Calculated properties

crystal; system; functional; remark; ionisation energy [eV]
BiInS3; 2D form; HSE06+D4; doubtful; 6.6
ZrSnP2Cl2; 2D form; r²SCAN; doubtful; 5.9
PtZrTiS6; 2D form; HSE; -; 6.6
InSbSeTe2; sheet, -1% biaxial strain in its plane; GGA-PBE; doubtful: the k-points may have missed a band edge, or a crossing of bands; 5.3
WMoS4; sheet, +3.2% uniaxial strain along a shortest lattice vector; GGA-PBEsol; -; 5.9
SnGeBi4Te8; 2D form; optB86b-vdW; doubtful: the k-points may have missed a band edge, or a crossing of bands; 5.2
PbSb2Te4; 2D form; LAK; -; 5.3
Zn2PCl; sheet; PBE+D3(BJ); -; 4.2
MoS2; sheet, +0.5% uniaxial strain in its plane, at right angles to a shortest lattice vector; SCAN; -; 6.2
InS; 2D form, biaxial in-plane strain ε = -0.5%; rSCAN; -; 6.0
WMoSe4; 2D form; PBE0; -; 6.0
InGaTe2; sheet; MS2; doubtful; 5.5